Formula, Symmetry, System, Theory, Remark, Result
ordered Cs1.5Rb0.5K0.5Na0.5As, P3m1, -, MS1, -, calculated bandgap energy 0.41 eV
Cd3Hg2STe4, R3m, "(11-20) surface, 4.5 Å film", EV93, -, calculated bandgap energy 1.85 eV
IrPtSi4, Fddd, "silicon-site gallium, substituted fraction x = 1/16", r2SCAN meta-GGA, -, a-axis length 8.092 Å; b-axis length 8.104 Å; lattice parameter c 11.44 Å; average nearest-neighbor distance at the 10-coordinate dopant site 2.727 Å; change in average atomic volume 0.426 %
MnS2, Pm, "neutral vacancy on the sulfur sublattice (site 4 of 4), 24-atom cell, Mn-rich growth conditions", MACE-MPA-0 (machine-learned potential), doubtful: it includes the strain energy of another functional's geometry, formation enthalpy -0.13 eV
Sc6Ru5Ag, Immm, "(001) surface plane, 20.2 Å thick film", r2SCAN meta-GGA, -, mean nearest-neighbor separation 2.740 Å; vertical distance between the film's topmost and bottommost nuclei 18.30 Å; separation of the closest pair of atoms 2.689 Å
ordered Sn0.25Si0.75, P3m1, "tin-site aluminum (site 2 of 2), substituted fraction x = 1/8", HSE06 hybrid DFT, -, mean density of states in a window of roughly ±0.4 eV centred on E_F 0.080 states/eV per atom
BSi2P, I-42d, "(110) surface plane, 15.8 Å thick film", r2SCAN meta-GGA, doubtful, work function φ 4.85 eV
MoPd2Ge3, Pmc21, -, r2SCAN meta-GGA, -, mean density of states in a window of roughly ±0.4 eV centred on E_F 0.293 states/eV per atom
Ca2SnS3O, Pmc21, -, DFT (PBEsol), doubtful: the cell and its end members may not have kept one structure, ΔE_mix vs. Pbam Ca2SnO4 and Pbam Ca2SnS4 165.9 meV atom⁻¹
Ba2Si, Pnma, "(010) surface plane, 10.5 Å thick film", r2SCAN meta-GGA, -, electron affinity (EA) 1.87 eV
AgIn, P6/mmm, "(10-10) surface plane, 13.1 Å thick film", r²SCAN+SOC, doubtful, mean density of states in a window of roughly ±0.2 eV centred on E_F 0.375 states/eV per atom
Co5Al6, C2/m, -, DFT (PBEsol), -, mean density of states in a window of roughly ±0.4 eV centred on E_F 0.460 states/eV per atom
bixbyite In2O3, -, "indium-site strontium (site 2 of 2), substituted fraction x = 1/16", DD-RSH-CAM, -, net μ_spin per cell 1 Bohr magnetons
In2SnTe, I-42d, "indium-site cadmium, substituted fraction x = 1/16", DFT (PBEsol), "doubtful: the moment doesn't fit the electron count, so bands are partly filled on this k-mesh", net μ_spin per cell 0.628 Bohr magnetons; highest spin moment of any atom 0.055 Bohr magnetons
Co2CuSi2, P4/mbm, "Fe substituting for Co, 1 in 12", MACE-MPA-0 (machine-learned potential), -, ΔE_sub 0.25 eV
TiTaO4, P21/c, -, r²SCAN+D3(BJ), -, mean density of states in a window of roughly ±0.4 eV centred on E_F 0.222 states/eV per atom; spin polarisation of the electronic states near the Fermi level 79.72 %; highest spin moment of any atom 0.694 Bohr magnetons
V13Cr3, Amm2, -, HSE12s, -, mean density of states in a window of roughly ±0.4 eV centred on E_F 1.096 states/eV per atom
Nb4WSi3, I4/mcm, "(101) surface plane, 11.2 Å thick film", HISS, -, mean density of states in a window of roughly ±0.2 eV centred on E_F 0.338 states/eV per atom
chalcopyrite ZnSnAs2, I-42d, "zinc-site indium, substituted fraction x = 1/8", r2SCAN meta-GGA, doubtful, ΔE_sub 0.69 eV
MgZnGaAl2, I4mm, "aluminum-site mercury, substituted fraction x = 1/10", r²SCAN+SOC, -, ΔE_sub 0.30 eV
orthorhombic SiSe2, Ibam, "Mo substituting for Si, 1 in 12", PET-MAD-S 1.6+D3(BJ) (machine-learned potential), -, ΔE_sub 1.65 eV
PbGe2Si5, Fmm2, -, r2SCAN meta-GGA, -, atomic volume 22.7 Å³ per atom
NbTi2SiC4, P3m1, "carbon-site boron (next to 3 Si and 1 Ti), substituted fraction x = 1/16", MACE-MPA-0 (machine-learned potential), -, ΔE_sub 1.31 eV
BaPdIn, P213, "(110) surface, 10.1 Å film", TM, -, work function φ 2.52 eV
NaBGeO4, I-4, -, DFT (PBEsol), -, C33 127.0 GPa; C44 47.05 GPa; polycrystalline Poisson's ratio ν (Hill average) 0.278; v_L (polycrystal) 6.616 km s⁻¹; polycrystalline transverse sound velocity 3.668 km s⁻¹; θ_D from the mean sound velocity 539.3 K
GaGeS3, P-31m, -, BEEF-vdW, -, strong-absorption edge at α = 10 × 10⁴ cm⁻¹ 2.173 eV; reflectance at 589 nm 33.41 %; RI at 589 nm 3.718; k at 589 nm 0.277; RI at 193 nm 2.228; k at 193 nm 1.943
Pb4CdS2Se3, Cm, -, DFT (PBEsol), -, hole eff. mass (directional harmonic avg.) 0.214 mₑ
ordered Li2BaAs0.5P1.5, Amm2, -, PET-OMAD-S (machine-learned potential), -, polycrystalline transverse sound velocity 3.166 km s⁻¹; θ_D from the mean sound velocity 382.1 K
Pd3Sn, I4/mmm, "neutral interstitial hydrogen, 32-atom cell, Pd-rich growth conditions", PET-OMAD-S (machine-learned potential), -, formation enthalpy 0.22 eV
TiNbVIr, F-43m, "(110) surface plane, 6.5 Å thick film", DFT (PBEsol), -, surface formation energy 2.74 J/m^2
Sn2Si7C, R3m, "(11-20) surface plane, 7.7 Å thick film", HSE06 hybrid DFT, -, work function φ 4.54 eV
LaCo2SiP, I4mm, -, PBEsol+DMFT, -, largest local d moment surviving at long times in the paramagnet 0.406 Bohr magnetons; largest instantaneous d-shell moment m_inst 1.417 Bohr magnetons